| crystal | system | theory | remark | quadrupole coupling C_Q of ¹¹⁵In [MHz] |
|---|---|---|---|---|
| amorphous InGaZnO₄ quenched at 270 K/ps | In atom (bonded to 6 O at 2.02 to 2.37 Å), no defects, quench #3 | LAK on r2SCAN geometries | such values missed their lab check, which had only other elements; a learned potential made the glass | -229 |
| amorphous In₂O₃ | In atom (bonded to 5 O; 3.79 Å from the defect) at interstitial H (charge -1; as H on metal; nearest metals In at 1.8 Å, In at 1.9 Å, In at 2.8 Å, In at 2.9 Å and In at 3.5 Å) | LAK on r2SCAN geometries | such values missed their lab check, which had only other elements; a learned potential made the glass; usually not the lowest form at this charge | 92 |